{"compound": "a free-standing (101) film of 6 cation layers cut from rutile (P42/mnm) GeO2", "system": "2×1 cell, with 1 × (O replaced by 2 Cl) on each face per 46 Å² cell", "method": "r2SCAN+rVV10", "remark": "not checked against measurements", "surface stress σs parallel to the 8.81 Å side of the cell (+ tensile, − compressive) [N/m]": -0.23, "surface stress τ transverse to the 8.81 Å unit-cell edge (τ > 0 tensile) [N/m]": 1.17, "abs. shear surface stress (along the 8.81 Å cell axis) [N/m]": 0.66}